DFT results

[DFT (r2SCAN)] trigonal Sc7Ta8N16 (P-3m1, no. 164): net magnetization = 0.00 μ_B/atom
[DFT (r2SCAN)] rhombohedral Au2Al3Pb (R-3m, no. 166): net magnetization = 0.00 μ_B/atom
[DFT (r2SCAN)] Pa3P4 (I-43d): net magnetization = 0.00 μ_B/atom
[DFT (r2SCAN)] LiBa2AlO4 (P21): net magnetization = 0.00 μ_B/atom
[r²SCAN+rVV10] hexagonal YNb4Se8 (P6_3/mmc, no. 194) (remark: the magnetic order is undecided): net magnetization = 0.04 μ_B/atom
[r²SCAN+rVV10] monoclinic CuBeGaSe3 (Cc, no. 9): net magnetization = 0.00 μ_B/atom
[DFT (r2SCAN)] trigonal Ti4Si2C3 (P-3m1, no. 164): net magnetization = 0.00 μ_B/atom
[HSEsol] orthorhombic TlIn16Se7S16 (Pmm2, no. 25): net magnetization = 0.00 μ_B/atom
[r²SCAN+rVV10] orthorhombic TiSeS (Pnma, no. 62): net magnetization = 0.00 μ_B/atom
[DFT (r2SCAN)] MnZnSb (P21/m): net magnetization = 0.00 μ_B/atom
[r²SCAN+rVV10] Ba2RhGa (R3m) (remark: the magnetic order is undecided): net magnetization = 0.10 μ_B/atom
[r²SCAN+rVV10] trigonal BaCu2SiTe2Se2 (P3_121, no. 152): net magnetization = 0.00 μ_B/atom
[DFT (r2SCAN)] LiSc7Al(NH)(NH2)3F20 (P1): net magnetization = 0.00 μ_B/atom
[r²SCAN+rVV10] cubic PrIrTe (F-43m, no. 216) (remark: 4f moments left out): net magnetization = 0.00 μ_B/atom
[r²SCAN+rVV10] Li12Ag12Cu10Se3I32 (P2) (remark: the magnetic order is undecided): net magnetization = 0.02 μ_B/atom
[hybrid DFT (HSE06)] triclinic LiCa5V3O9 (P1, no. 1): net magnetization = 0.11 μ_B/atom
[DFT (r2SCAN)] monoclinic Zn24S23 (Pm, no. 6): net magnetization = 0.00 μ_B/atom
[DFT (r2SCAN)] hexagonal KSc9Zr4O2 (P-6m2, no. 187) (remark: the magnetic order is undecided): net magnetization = 0.34 μ_B/atom
[DFT (r2SCAN)] tetragonal cadmium germanium nitride (I-42d, no. 122): net magnetization = 0.00 μ_B/atom
[DFT (r2SCAN)] orthorhombic Al2VO4 (Imma, no. 74): net magnetization = 0.00 μ_B/atom
[DFT (r2SCAN)] hexagonal KGd2H2S2 (P6_3/mmc, no. 194) (remark: the magnetic order is undecided): net magnetization = 2.11 μ_B/atom
[optB86b-vdW] Zr3TiTe2 (P4mm): net magnetization = 0.00 μ_B/atom
[DFT (r2SCAN)] SrGd2HfO6 (Cmc21): net magnetization = 0.00 μ_B/atom
[DFT (r2SCAN)] trigonal Th2SnO5 (P-3m1, no. 164): net magnetization = 0.00 μ_B/atom